We ran DFT-r2SCAN on tetragonal AIS (remark: signs depend on the cell's orientation) and found that its d14 coefficient is 16.8 pC/N and its d36 coefficient is 12.0 pC/N.
We ran r2SCAN and PBEsol+U on In3CrS6 [R3, #146] (remark: signs depend on the cell's orientation) and found that its d11 coefficient is -1.8 pC/N, its d14 coefficient is -0.7 pC/N, its d15 coefficient is -0.2 pC/N, its d22 coefficient is -1.2 pC/N, its d31 coefficient is -0.4 pC/N and its d33 coefficient is 2.6 pC/N.
When SrAl2Sb2O7 [R32] is calculated with DFT-r2SCAN (remark: signs depend on the cell's orientation), the d11 coefficient is -2.7 pC/N and the d14 coefficient is -2.3 pC/N.
When Ca4Ti4GeSi3O20 [P1, #1] is calculated with DFT-r2SCAN (remark: signs depend on the cell's orientation), the d31 coefficient is -0.6 pC/N, the d32 coefficient is 0.2 pC/N, the d33 coefficient is 0.2 pC/N, the d34 coefficient is 0.0 pC/N, the d35 coefficient is -0.2 pC/N and the d36 coefficient is 0.4 pC/N.
When LaScGe2O7 [C2, #5] is calculated with DFT-r2SCAN (remark: signs depend on the cell's orientation), the d14 coefficient is 5.4 pC/N, the d16 coefficient is 1.3 pC/N, the d21 coefficient is 1.2 pC/N, the d22 coefficient is -4.1 pC/N, the d23 coefficient is -1.5 pC/N and the d25 coefficient is 4.4 pC/N.
We ran DFT-r2SCAN on Cu2ZnSnSeS3 [P1, #1] (remark: signs depend on the cell's orientation) and found that its d31 coefficient is -0.8 pC/N, its d32 coefficient is 0.6 pC/N, its d33 coefficient is 0.0 pC/N, its d34 coefficient is 0.0 pC/N, its d35 coefficient is 0.0 pC/N and its d36 coefficient is 3.9 pC/N.
We ran r2SCAN+U and HSE06 on V5W3O20 [P1, #1] (remark: signs depend on the cell's orientation) and found that its d11 coefficient is -2.8 pC/N, its d12 coefficient is 0.6 pC/N, its d13 coefficient is 1.1 pC/N, its d14 coefficient is 0.1 pC/N, its d15 coefficient is -0.1 pC/N and its d16 coefficient is 0.0 pC/N.
We ran r2SCAN+U and HSE06 on ZnCoAl4O8 [F-43m] (remark: signs depend on the cell's orientation) and found that its d14 coefficient is -0.2 pC/N.
When Ca4Mg3H14 [P-62m, #189] is calculated with DFT-r2SCAN (remark: signs depend on the cell's orientation), the d11 coefficient is -8.5 pC/N.
When MgV5O10 [P1, #1] is calculated with r2SCAN+U and HSE06 (remark: signs depend on the cell's orientation), the d11 coefficient is -1.3 pC/N, the d12 coefficient is 2.0 pC/N, the d13 coefficient is 0.3 pC/N, the d14 coefficient is -0.8 pC/N, the d15 coefficient is -5.1 pC/N and the d16 coefficient is -1.6 pC/N.
When La5V2O12 [C2, #5] is calculated with PBEsol+U (remark: signs depend on the cell's orientation), the d14 coefficient is -5.0 pC/N, the d16 coefficient is 2.9 pC/N, the d21 coefficient is 1.8 pC/N, the d22 coefficient is -7.5 pC/N, the d23 coefficient is 0.2 pC/N and the d25 coefficient is 1.1 pC/N.
We ran r2SCAN+U and HSE06 on CaY2MoO6 [P1] (remark: signs depend on the cell's orientation) and found that its d11 coefficient is -1.2 pC/N, its d12 coefficient is 2.1 pC/N, its d13 coefficient is -0.6 pC/N, its d14 coefficient is 2.3 pC/N, its d15 coefficient is -2.8 pC/N and its d16 coefficient is 0.7 pC/N.
We ran DFT-r2SCAN on SrTiTeO6 [P312] (remark: signs depend on the cell's orientation) and found that its d14 coefficient is 1.3 pC/N and its d22 coefficient is 0.2 pC/N.
We ran r2SCAN+rVV10 and r2SCAN on Mg3Se2S [Cc, #9] (remark: signs depend on the cell's orientation) and found that its d31 coefficient is 2.9 pC/N, its d32 coefficient is 2.9 pC/N, its d33 coefficient is -5.8 pC/N and its d35 coefficient is -0.1 pC/N.
When BaSr3Sn2 [Pmc21, #26] is calculated with DFT-r2SCAN (remark: signs depend on the cell's orientation), the d15 coefficient is 6.6 pC/N, the d24 coefficient is -4.6 pC/N, the d31 coefficient is 0.7 pC/N, the d32 coefficient is -4.3 pC/N and the d33 coefficient is 5.2 pC/N.
When MgCdSeS [P3m1, #156] is calculated with r2SCAN+rVV10 and r2SCAN (remark: signs depend on the cell's orientation), the d15 coefficient is -13.9 pC/N, the d22 coefficient is 0.6 pC/N, the d31 coefficient is -5.0 pC/N and the d33 coefficient is 10.3 pC/N.